With optB88-vdW, we obtain for Pt5Te4 (P2_1/c) (in the unit cell of Pt5Se4) a theoretical E_gap of 0.00 eV. With DFT (PBE), we obtain for a sheet of Ge2NCl (+1% in-plane biaxial strain) an electron affinity of 4.00 eV. Calculations on LaFe9Si4 (I4/mcm) with DFT (PBE) yield a ΔHf of -0.39 eV per atom. Experimentally, Ga0.75Al0.25As (alloy, F-43m) has a band gap of 1.81 eV (film, 300 K, direct, reflectivity). With HSE06@PBE, we obtain for ordered Ga0.75Al0.25As (Pm) (+2% (001) biaxial strain) a theoretical E_gap of 1.18 eV.